Computed values

transition-state theory on r2SCAN+rVV10 (no better than guessing on published processes) run on pristine Cu(111) compared to a-SiO₂ with a surface OH density of 4.1 per nm², initial uptake of (cyclopentadienyl)tris(dimethylamido)hafnium after the inhibitor pyrrole (100 Pa; a full layer wherever it stays), precursor at 10 Pa (remark: this method missed its lab check on sticking probabilities; first steps on ideal surfaces, not a film's selectivity; one patch of a glass that a learned potential made; the slab has a lower form; this approach missed its lab check on selectivity; uptake on Cu(111) is rough; uptake on SiO2 is rough) finished: log10 of the uptake rate on Cu(111) over that on SiO2 (150 °C) = -7.0, log10 of the uptake rate on Cu(111) over that on SiO2 (250 °C) = -6.9, log10 of the uptake rate on Cu(111) over that on SiO2 (350 °C) = -6.8